Formula	Space group	Functional	Result
Y6PdAl2	P4_2/mnm, tetragonal	DFT-r2SCAN	Drude plasma energy ħΩ_p 1.91 eV; root mean square (RMS) electron velocity on the Fermi surface 2.24 ×10⁵ m/s; electrical resistivity times electron MFP 32.9 ×10⁻¹⁶ Ω m²
La3PTe2	Immm	r2SCAN+rVV10	Drude plasma energy ħΩ_p 3.82 eV; root mean square (RMS) electron velocity on the Fermi surface 6.09 ×10⁵ m/s; electrical resistivity times electron MFP 21.2 ×10⁻¹⁶ Ω m²; plasma frequency along the direction where it is lowest 2.92 eV; ω_p,max 4.48 eV; ρλ along the most favorable axis 16.4 ×10⁻¹⁶ Ω m²
Nb3NiRu2	Cmmm, orthorhombic	DFT-r2SCAN	Drude plasma energy ħΩ_p 2.79 eV; root mean square (RMS) electron velocity on the Fermi surface 3.10 ×10⁵ m/s; electrical resistivity times electron MFP 21.2 ×10⁻¹⁶ Ω m²; plasma frequency along the direction where it is lowest 2.14 eV; ω_p,max 3.58 eV; ρλ along the most favorable axis 13.6 ×10⁻¹⁶ Ω m²
LaRuGe3	I4mm, tetragonal	DFT-r2SCAN	Drude plasma energy ħΩ_p 4.00 eV; root mean square (RMS) electron velocity on the Fermi surface 5.58 ×10⁵ m/s; electrical resistivity times electron MFP 18.4 ×10⁻¹⁶ Ω m²; plasma frequency along the direction where it is lowest 3.48 eV; ω_p,max 4.86 eV; ρλ along the most favorable axis 12.7 ×10⁻¹⁶ Ω m²
YScInAl	F-43m, cubic	DFT-r2SCAN	Drude plasma energy ħΩ_p 3.40 eV; root mean square (RMS) electron velocity on the Fermi surface 4.91 ×10⁵ m/s; electrical resistivity times electron MFP 24.0 ×10⁻¹⁶ Ω m²
Ca8AgN4	I4/m	DFT-r2SCAN	Drude plasma energy ħΩ_p 1.72 eV; root mean square (RMS) electron velocity on the Fermi surface 3.25 ×10⁵ m/s; electrical resistivity times electron MFP 56.1 ×10⁻¹⁶ Ω m²; plasma frequency along the direction where it is lowest 0.69 eV; ω_p,max 2.81 eV; ρλ along the most favorable axis 20.9 ×10⁻¹⁶ Ω m²
TiNi7	Fm-3m, cubic	DFT-r2SCAN	Drude plasma energy ħΩ_p 3.43 eV; root mean square (RMS) electron velocity on the Fermi surface 2.16 ×10⁵ m/s; electrical resistivity times electron MFP 10.9 ×10⁻¹⁶ Ω m²; spin polarization P of the electric current 2 %
Sc6Ni2Ga	Immm, orthorhombic	DFT-r2SCAN	Drude plasma energy ħΩ_p 1.56 eV; root mean square (RMS) electron velocity on the Fermi surface 1.48 ×10⁵ m/s; electrical resistivity times electron MFP 33.2 ×10⁻¹⁶ Ω m²; plasma frequency along the direction where it is lowest 1.37 eV; ω_p,max 1.88 eV; ρλ along the most favorable axis 24.3 ×10⁻¹⁶ Ω m²
TmNiGa	Pnma, orthorhombic	DFT-r2SCAN	Drude plasma energy ħΩ_p 3.56 eV; root mean square (RMS) electron velocity on the Fermi surface 3.94 ×10⁵ m/s; electrical resistivity times electron MFP 16.2 ×10⁻¹⁶ Ω m²; plasma frequency along the direction where it is lowest 2.69 eV; ω_p,max 4.14 eV; ρλ along the most favorable axis 12.3 ×10⁻¹⁶ Ω m²
Y3Ni2Rh7	R-3m, rhombohedral	DFT-r2SCAN	Drude plasma energy ħΩ_p 3.42 eV; root mean square (RMS) electron velocity on the Fermi surface 3.10 ×10⁵ m/s; electrical resistivity times electron MFP 14.0 ×10⁻¹⁶ Ω m²; plasma frequency along the direction where it is lowest 3.09 eV; ω_p,max 3.57 eV; ρλ along the most favorable axis 13.4 ×10⁻¹⁶ Ω m²
HfTiCoRh	F-43m, cubic	DFT-r2SCAN	Drude plasma energy ħΩ_p 4.12 eV; root mean square (RMS) electron velocity on the Fermi surface 4.04 ×10⁵ m/s; electrical resistivity times electron MFP 12.2 ×10⁻¹⁶ Ω m²; spin polarization P of the electric current 43 %
Sc2MgPd4Ga	P4/mmm, tetragonal	DFT-r2SCAN	Drude plasma energy ħΩ_p 5.70 eV; root mean square (RMS) electron velocity on the Fermi surface 6.31 ×10⁵ m/s; electrical resistivity times electron MFP 9.90 ×10⁻¹⁶ Ω m²; plasma frequency along the direction where it is lowest 5.61 eV; ω_p,max 5.74 eV; ρλ along the most favorable axis 9.86 ×10⁻¹⁶ Ω m²